{"compound": "TlAuSe", "space_group": "C2/m", "method": "r2SCAN+rVV10", "formation energy [eV/atom]": -0.25}
{"compound": "CsTlTa2O6", "space_group": "P4mm", "method": "PBEsol", "formation energy [eV/atom]": -2.42}
{"compound": "Ba2LaBiO6", "space_group": "R-3", "method": "r2SCANh", "formation energy [eV/atom]": -2.59}
{"compound": "CaZrTeO6", "space_group": "Pc", "method": "r²SCAN", "formation energy [eV/atom]": -2.49}
{"compound": "MnFeCo4Sn2", "space_group": "P4/mmm", "method": "r²SCAN", "formation energy [eV/atom]": -0.11}
{"compound": "Co2CrCl6", "space_group": "Pnnm", "method": "r2SCAN+U+rVV10", "formation energy [eV/atom]": -1.12}
{"compound": "BaAgBi", "space_group": "P6_3/mmc", "method": "r2SCAN+rVV10", "formation energy [eV/atom]": -0.79}
{"compound": "Pt5In4Al6", "space_group": "I4/mmm", "method": "r²SCAN", "formation energy [eV/atom]": -0.81}